Computed values

crystal; case; functional; remark; work function [eV]
GeSeTe; 2D slab, -0.5% in-plane biaxial strain; vdW-DF-cx; doubtful; 5.28
TiCl₃; 2D slab; DFT-LDA; -; 5.33